crystal  space group  case  method  remark  ΔHf [eV atom⁻¹]
ZrHf2Cu6As6  P-31m  -  PET-OMAD-S (machine-learned potential)  -  -0.43
NiTiGeSi  Pmn21  -  DFT (PBEsol)  -  -0.48
ordered ZrIn0.5Al0.5  Pmmm  -  SG4  -  -0.41
Ag2TlAsS4  I222  -  r2SCAN+SOC  doubtful: it includes the strain energy of another functional's geometry  -0.23
Al4Ni  I4/mmm  -  SOGGA  -  -0.26
At2Br  C2  nanosheet, 1 layer  PET-MAD-S 1.6+D3(BJ) (machine-learned potential)  -  -0.25
Fr2PdBr6  Fm-3m  -  DFT (PBEsol)  -  -1.14
AlGa2N2As  Imm2  -  DFT (r2SCAN)  -  -0.47
FeNaGe2O6  C2/c  -  hybrid DFT (HSE06)  not the ground state  -1.79
Al13Co4  Pnnm  -  r2SCAN+rVV10  -  -0.34
CrCuBaTe3  P21/m  -  optB88-vdW  doubtful: it includes the strain energy of another functional's geometry  -0.69
CoTeBr  C2/m  -  DFT (r2SCAN)  doubtful: it includes the strain energy of another functional's geometry  -0.38
Pb3In3Cu4Ti6  Amm2  -  hybrid DFT (HSE06)  -  -0.05
RhIr2Fe  Pmm2  -  hybrid DFT (HSE06)  not the ground state; doubtful: it includes the strain energy of another functional's geometry  -0.12
La5CoAu2  Pbam  -  OFR2  doubtful: it includes the strain energy of another functional's geometry  -0.50
RbNaCdO2  C2/c  -  MACE-MPA-0 (machine-learned potential)  -  -1.27
PtCu4Ni2  P-1  -  DFT (PBEsol)  -  -0.04
Pd4Te  P-421c  -  PET-OMat-S (machine-learned potential)  -  -0.19
Ba2ZnBi2  Ibam  -  DFT (r2SCAN)  -  -0.94
thiospinel Rh2FeS4  -  -  DFT (LDA)  -  -0.65
RaLi2GeTe4  I-42m  -  MS0  doubtful: it includes the strain energy of another functional's geometry  -0.93
Ga2V6CN  C2/m  -  mBEEF  doubtful: it includes the strain energy of another functional's geometry  -0.61
BaCaCoWO6  F-43m  -  DFT (PBEsol)  -  -2.35
Ba2Cu3BiO6  P4/mmm  -  DFT (r2SCAN)  -  -1.55
Ca2GeS4  Fddd  -  AM05  doubtful: it includes the strain energy of another functional's geometry  -1.31
SnRu2Mg2  P4/mbm  -  MACE-MPA-0 (machine-learned potential)  -  -0.09
AuSc2Mg  P4/mmm  -  DFT (LDA)  doubtful: it includes the strain energy of another functional's geometry  -0.46
Al4PdIr2La  R-3m  -  hybrid DFT (HSE06)  doubtful: it includes the strain energy of another functional's geometry  -0.95
Pd2Ni2Pt4Mg  Imm2  -  vdW-DF2  doubtful  -0.25
NbTaAl2O8  P2  -  DFT (r2SCAN)  -  -3.19
AuLiC2  P-6m2  -  hybrid DFT (HSE06)  doubtful: two programs disagree under PBEsol  0.19
TlRb2Br3  Immm  -  DFT (PBEsol)  -  -1.54